Experimentally, Cr (Im-3m) has a work function of 4.46 eV (single crystal, (100) face). r2SCAN predicts that the (100) surface of Cr (Pm-3n) (no spin) has a work function Φ of 4.58 eV.
r2SCAN predicts that the (301) surface of SrIr2O6 (Pnma) has a work function Φ of 5.10 eV.
r2SCAN+rVV10 predicts that a (021) slab of EuBr3 (europium(III) bromide) (Cmcm) has a work function Φ of 7.10 eV.
r2SCAN gives the (111) surface of YNiRh2B (P4/mmm) (no spin) a work function Φ of 4.39 eV.
r2SCAN gives a (10-10) slab of CaY5In3 (P6_3/mcm) a work function Φ of 3.61 eV.
r2SCAN predicts that the (100) surface of VAl (Cmmm) has a work function Φ of 3.98 eV.
PBEsol gives a (001) slab of ZnAu2O4 (I4_1/amd) a work function Φ of 6.21 eV.
r2SCAN gives a (101) slab of ZrCuSn (Pnma) a work function Φ of 4.38 eV.